DFT results

At the r²SCAN level, BaAuO2 [C2/m] (at 600 K) shows a size of cubic forces relative to harmonic forces in per cent for classical thermal motion of 28, a 100 × τ_4ph⁻¹/τ_total⁻¹ for heat-carrying modes of 16 and a Wigner coherence term as a percentage of total κL of 14.
According to r2SCAN+rVV10, ScK3P2 [#72] has a K-projected mean phonon frequency of 104 cm-1, a Sc-projected mean phonon frequency of 221 cm-1 and a P-projected mean phonon frequency of 207 cm-1.
According to r²SCAN, RhCuCaF6 [#102] (remark: signs depend on the cell's orientation) has an e15 of 0.26 C m⁻², an e31 of 0.01 C m⁻² and an e33 of -0.31 C m⁻².
According to r2SCAN with spin–orbit coupling, CaCd2Sb2 [P-3m1] (remark: The undoped crystal's own electrons and holes change the coefficient by 10 μV/K or more up to 10¹⁸ per cm³ at 600 K and up to 10¹⁹ at 900 K, and the second set's often at heavier doping and lower temperature too. Those values, of which some even have their sign reversed, hang on the gap, and on giving electrons and holes the same relaxation time. r2SCAN usually makes a gap too narrow. HSE06 gives these bands a gap of 0.56 eV) has a ratio of electrical conductivity to relaxation time at 300 K without doping of 0.0012 ×10¹⁸ per Ω m s, a ratio of electrical conductivity to relaxation time at 600 K without doping of 0.12 ×10¹⁸ per Ω m s and a ratio of electrical conductivity to relaxation time at 900 K without doping of 0.80 ×10¹⁸ per Ω m s.
According to r2SCAN+U, NiCaF4 [#15] has a first-neighbor distance r(Ni–F) of 1.89 Å and a first-neighbor distance r(Ca–F) of 2.24 Å.
According to r2SCAN+rVV10 and r2SCAN, AgAlSiTe4 [I-4] has a most intense Raman peak of 91 cm-1, a percentage share of the strongest Raman line in the spectrum's area of 26, an absolute Raman efficiency of the dominant peak of 5400 ×10⁻⁹ per cm per sr, a total Raman scattering efficiency S of 21000 ×10⁻⁹ per cm per sr and a Tr(ε∞)/3 of 8.69.
At the r²SCAN level, Ba5Bi2O9(O2) [C2] (remark: has imaginary modes; without LO-TO splitting) shows a highest Γ-point phonon frequency of 848 cm-1.
At the r2SCAN+U level, V2NbO6 [#1] (at 300 K) shows a lattice thermal conductivity of 8.9 W/mK, a lattice thermal conductivity κ_pure of isotopically pure material of 8.9 W/mK, a lattice contribution to the thermal conductivity with 100 nm grains of 5.8 W/mK, a lattice thermal diffusivity αL of 3.3 mm²/s, a CV/V of 2.66 MJ/(m³ K) and a heat-capacity-weighted phonon–phonon linewidth in per cent of frequency of 1.7.
At the r²SCAN level, CrCeS3 [#62] shows a volume of 19 Å³/atom.
According to r²SCAN, BaUO6PF [#14] has a mean force-constant self-term for Ba of 80 N/m, a mean force-constant self-term for U of 749 N/m, a mean force-constant self-term for P of 988 N/m, a mean force-constant self-term for O of 297 N/m and a mean force-constant self-term for F of 81 N/m.
At the r2SCAN with spin–orbit coupling level, electrons in Sr2GaGeN [P21/m] (remark: The undoped crystal's own electrons and holes change the coefficient by 10 μV/K or more up to 10¹⁸ per cm³ at 300 K, up to 10²⁰ at 600 K and up to 10²⁰ at 900 K, and the second set's often at heavier doping and lower temperature too. Those values, of which some even have their sign reversed, hang on the gap, and on giving electrons and holes the same relaxation time. r2SCAN usually makes a gap too narrow. HSE06 gives these bands a gap of 0.50 eV) shows a Seebeck coefficient S at T = 600 K and doping concentration 1e+18 cm⁻³ of 111 μV/K, a Seebeck coefficient S at T = 600 K and doping concentration 1e+19 cm⁻³ of -46 μV/K, a Seebeck coefficient S at T = 600 K and doping concentration 1e+20 cm⁻³ of -215 μV/K and a Seebeck coefficient S at T = 600 K and doping concentration 1e+21 cm⁻³ of -71 μV/K.
According to r2SCAN with spin–orbit coupling, holes in Ca2N2F [#15] (remark: The undoped crystal's own electrons and holes change the coefficient by 10 μV/K or more up to 10²¹ per cm³ at 300 K, up to 10²¹ at 600 K and up to 10²¹ at 900 K, and the second set's often at heavier doping and lower temperature too. Those values, of which some even have their sign reversed, hang on the overlap, and on giving electrons and holes the same relaxation time. r2SCAN can close a real gap. HSE06 gives these bands no gap) has a Seebeck coefficient S at T = 600 K and doping concentration 1e+18 cm⁻³ of -2 μV/K, a Seebeck coefficient S at T = 600 K and doping concentration 1e+19 cm⁻³ of -2 μV/K, a Seebeck coefficient S at T = 600 K and doping concentration 1e+20 cm⁻³ of -2 μV/K and a Seebeck coefficient S at T = 600 K and doping concentration 1e+21 cm⁻³ of -8 μV/K.
According to r²SCAN, Ca2Si [#225] has a highest polar LO phonon frequency of 292 cm-1.
According to r²SCAN, ZnMg6CaO8 [#123] has a specific heat capacity at constant volume cV (T = 298 K) of 0.819 J/g·K.
According to r2SCAN+rVV10, olivine-type SnMg2Se4 has an energy above the ground-state hull of 11 meV atom⁻¹, an E_coh per atom of 3.58 eV/atom, a crystal density of 4.59 g/cm³ and a formation energy with SOC of -1.019 eV/atom.
At the r2SCAN+rVV10 level, CeLi2Br6 [#162] shows a first-neighbor distance r(Li–Br) of 2.74 Å and a first-neighbor distance r(Ce–Br) of 2.78 Å.
According to HSE06 with spin–orbit coupling, n-type carriers in olivine InLiGeO4 has a Seebeck coefficient S at T = 900 K and doping concentration 1e+18 cm⁻³ of -500 μV/K, a Seebeck coefficient S at T = 900 K and doping concentration 1e+19 cm⁻³ of -305 μV/K and a Seebeck coefficient S at T = 900 K and doping concentration 1e+20 cm⁻³ of -130 μV/K.
According to r²SCAN, Zn3P2S8 [#118] has a powder SHG coefficient of 13.8 pm/V, a max. d_SHG (all polarizations parallel) of 18.8 pm/V and a Miller's delta of 0.184 pm/V.
At the r²SCAN level, AlCa3As3 [#62] shows a static relative permittivity of 16.
According to r²SCAN, Cs2S2O8 [P21/c] has a mean force-constant self-term for Cs of 31 N/m, a mean force-constant self-term for S of 1250 N/m and a mean force-constant self-term for O of 362 N/m.
At the r2SCAN with spin–orbit coupling level, Ga2MgBa2P4 [#12] (remark: The undoped crystal's own electrons and holes change the coefficient by 10 μV/K or more up to 10¹⁹ per cm³ at 600 K and up to 10²⁰ at 900 K, and the second set's often at heavier doping and lower temperature too. Those values, of which some even have their sign reversed, hang on the gap, and on giving electrons and holes the same relaxation time. r2SCAN usually makes a gap too narrow. HSE06 gives these bands a gap of 0.91 eV) shows a conductivity-to-relaxation-time ratio (undoped, most conductive direction, 300 K) of 0.00020 ×10¹⁸ per Ω m s, a conductivity-to-relaxation-time ratio (undoped, most conductive direction, 600 K) of 0.12 ×10¹⁸ per Ω m s, a conductivity-to-relaxation-time ratio (undoped, most conductive direction, 900 K) of 1.3 ×10¹⁸ per Ω m s, a σ/τ (no doping, second principal direction, T = 300 K) of 0.00018 ×10¹⁸ per Ω m s, a σ/τ (no doping, second principal direction, T = 600 K) of 0.11 ×10¹⁸ per Ω m s and a σ/τ (no doping, second principal direction, T = 900 K) of 1.0 ×10¹⁸ per Ω m s.
At the r²SCAN level, Li2SeO4·H2O [#4] shows a one-dimensional r.m.s. amplitude of vibration of lithium atoms at 0 K of 0.084 Å, a one-dimensional r.m.s. amplitude of vibration of hydrogen atoms at 0 K of 0.157 Å, a one-dimensional r.m.s. amplitude of vibration of selenium atoms at 0 K of 0.041 Å and a one-dimensional r.m.s. amplitude of vibration of oxygen atoms at 0 K of 0.071 Å.
At the r²SCAN level, Cr2Y2C3 [#12] shows a vibrational Helmholtz free energy at 50 K of 64 meV atom⁻¹, a vibrational Helmholtz free energy at 100 K of 62 meV atom⁻¹, a vibrational Helmholtz free energy at 200 K of 53 meV atom⁻¹, a vibrational Helmholtz free energy at 298 K of 37 meV atom⁻¹, a vibrational Helmholtz free energy at 600 K of -50 meV atom⁻¹ and a vibrational Helmholtz free energy at 1000 K of -222 meV atom⁻¹.
At the r²SCAN level, NbPrNaKO5 [#129] shows a dω_max/dP of 9.2 cm-1/GPa, a Grüneisen parameter of the highest-frequency mode of 0.91, a lowest mode Grüneisen parameter γi, excluding modes below 50 cm-1 of 0.12 and a bulk modulus of 80 GPa.